tetragonal (P42/nmc) Hf0.5Zr0.5O2 with Co on 3.12% of the cation sites and compensating vacancies on 1.56% of the O sites (stress-free, one quasi-random Zr16Hf15CoO63 cell) was studied in r2SCAN+rVV10, where its average AIM (Bader) charge of Co equals 1.36 e, its average AIM (Bader) charge of Hf equals 2.73 e, its average AIM (Bader) charge of Zr equals 2.70 e and its average AIM (Bader) charge of O equals -1.36 e.